Calculated properties

crystal	method	remark	result
a single Mo adatom on Mo(110) with Mg in a quarter of its top layer	transition-state theory on RPBE with r2SCAN+rVV10's prefactor	not checked against measurements; the added element's arrangement is assumed	single-path hopping rate in the most favourable direction at 25 °C 4.4e-17 s⁻¹; single-path hopping rate in the most favourable direction at 100 °C 3.7e-11 s⁻¹; single-path hopping rate in the most favourable direction at 250 °C 0.00021 s⁻¹; single-path hopping rate in the most favourable direction at 400 °C 1.2 s⁻¹
W adatom on Cu(111)	transition-state theory on r2SCAN+rVV10	this method missed its lab check on barriers; only a scale, as the barrier is under 3 kT	single-path hopping rate in the most favourable direction at 25 °C 6.1e+11 s⁻¹; single-path hopping rate in the most favourable direction at 100 °C 6.9e+11 s⁻¹; single-path hopping rate in the most favourable direction at 250 °C 8e+11 s⁻¹; single-path hopping rate in the most favourable direction at 400 °C 8.7e+11 s⁻¹
lone Rh adatom on W(110) with 0.5 ML of O preadsorbed at threefold hollows in a (2×1) pattern	transition-state theory on r2SCAN+rVV10	this method missed its lab check on barriers; the adatom is metastable, as it's lower once it enters or rearranges the surface	single-path hopping rate in the most favourable direction at 25 °C 1.3e-05 s⁻¹; single-path hopping rate in the most favourable direction at 100 °C 0.040 s⁻¹; single-path hopping rate in the most favourable direction at 250 °C 370 s⁻¹; single-path hopping rate in the most favourable direction at 400 °C 58000 s⁻¹
Ru adatom on Ir(2 ML)/Ru(0001), pseudomorphic	transition-state theory on r2SCAN+rVV10	not checked against measurements; the program warned about an electronic state; functionals disagree on its spin; the added element's arrangement is assumed	single-path hopping rate in the most favourable direction at 25 °C 2e+07 s⁻¹; single-path hopping rate in the most favourable direction at 100 °C 2.1e+08 s⁻¹; single-path hopping rate in the most favourable direction at 250 °C 3.2e+09 s⁻¹; single-path hopping rate in the most favourable direction at 400 °C 1.4e+10 s⁻¹
single Cu atom adsorbed on the Ir(111) surface at a biaxial tensile strain of 1.5%	transition-state theory on RPBE with r2SCAN+rVV10's prefactor	not checked against measurements; only a scale, as the barrier is under 3 kT	single-path hopping rate in the most favourable direction at 400 °C 2.1e+11 s⁻¹
a single Cu adatom on Co(0001) with Ru in a quarter of its top layer	transition-state theory on RPBE	not checked against measurements; the added element's arrangement is assumed; only a scale, as the barrier is under 3 kT	single-path hopping rate in the most favourable direction at 250 °C 8.6e+10 s⁻¹; single-path hopping rate in the most favourable direction at 400 °C 1.6e+11 s⁻¹